Crystal; System; Theory; Remark; Shift in the top-electrode electron injection barrier, referenced to the stoichiometric interface [eV]
zero-bias MIM junction of FE Hf0.5Zr0.5O2(001) (Pca2_1) with W(110) on both sides; single-domain ordered alloy film of 8 cation planes, atomically sharp contacts to bcc tungsten strained to match it, P with respect to cubic fluorite, 1/2 additional hydrogen per outermost cation at the upper contact, polarized toward the lower contact; PBEsol on r2SCAN+rVV10 geometries; not checked against measurements; 0.19